With HSE06, we obtain for SrCd2YTe4 (P2/m) a ΔH_f of -1.04 eV atom⁻¹.
Calculations on BiSbS4 (P1) (P1 site ordering, fraction of unlike pairs = 50%) with r2SCAN+D3(BJ) yield a ΔH_f of -0.37 eV atom⁻¹.
With LDA, we obtain for ordered Ga0.5Al0.5As0.25Sb0.75 (C2) (remark: doubtful: it includes the strain energy of another functional's geometry) a ΔH_f of -0.19 eV atom⁻¹.
With r2SCAN+D3(BJ), we obtain for cubic double perovskite CdWSr2O6 (Fm-3m) a ΔH_f of -2.60 eV atom⁻¹.
With HSE06, we obtain for BaLuO6I (P312) (remark: doubtful: it includes the strain energy of another functional's geometry) a ΔH_f of -2.01 eV atom⁻¹.
With MACE-MPA-0 (machine-learned potential), we obtain for Pd2Pt5In (I4/mmm) a ΔH_f of -0.19 eV atom⁻¹.
Calculations on ZrSrBaS4 (P2_1/m) with PET-MAD-S 1.6 (machine-learned potential) yield a ΔH_f of -2.16 eV atom⁻¹.
Calculations on Pt2TaS3Se3 (Cm) with SG4 (remark: doubtful: it includes the strain energy of another functional's geometry) yield a ΔH_f of -0.50 eV atom⁻¹.
With r2SCAN-L, we obtain for MgS (P6_3mc) (initially P63mc) a ΔH_f of -1.60 eV atom⁻¹. Experimentally, MgS (Fm-3m) has a formation enthalpy of -346 kJ/mol (298.15 K).
Calculations on CrB-type VB (Cmcm) with RPA@r2SCAN (remark: doubtful: it includes the strain energy of another functional's geometry) yield a ΔH_f of -0.84 eV atom⁻¹. Experiment gives it a formation enthalpy of -138.49 kJ/mol (298 K).
With RPA@r2SCAN, we obtain for CO2 (P4_2/mnm) (starting from the P41212 structure) a ΔH_f of -1.38 eV atom⁻¹.
With SevenNet-0 (machine-learned potential), we obtain for NbTiCrN3 (I4mm) (remark: not the ground state) a ΔH_f of -1.06 eV atom⁻¹.
Calculations on AlCu5Mn (P4/mmm) with PBEsol (remark: not the ground state) yield a ΔH_f of 0.16 eV atom⁻¹.
Calculations on SnTa2Te3S3 (Cm) with optPBE-vdW yield a ΔH_f of -0.59 eV atom⁻¹.
Calculations on CuNi2Zr3 (Cmmm) with PBEsol yield a ΔH_f of -0.28 eV atom⁻¹.
Calculations on LiTi (P4/nmm) with PBEsol yield a ΔH_f of 0.11 eV atom⁻¹.
Calculations on In2CaS4 (I422) with r2SCAN yield a ΔH_f of -1.15 eV atom⁻¹.
Calculations on CaP2GeO6 (R-3) with HSE06 (remark: doubtful: the cell's symmetry or starting geometry may have kept it from a lower structure) yield a ΔH_f of -1.79 eV atom⁻¹.
Calculations on Ag3K2RbC6 (C2/m) with HSE06 yield a ΔH_f of 0.33 eV atom⁻¹.
With PET-OMat-S (machine-learned potential), we obtain for ZrPt3Se6Te2 (P3m1) (remark: doubtful: it includes the strain energy of another functional's geometry) a ΔH_f of -0.61 eV atom⁻¹.
With SevenNet-0 (machine-learned potential), we obtain for B7N5P2 (R3m) a ΔH_f of -0.60 eV atom⁻¹.
With r2SCAN, we obtain for Ni2Pt4CoMnFe4 (P4mm) a ΔH_f of -0.24 eV atom⁻¹.
With PBEsol, we obtain for Ga6InN4As3 (R3m) a ΔH_f of -0.10 eV atom⁻¹.
Calculations on BiNa2RbCs3As (P3m1) with MACE-MPA-0 (machine-learned potential) yield a ΔH_f of -0.34 eV atom⁻¹.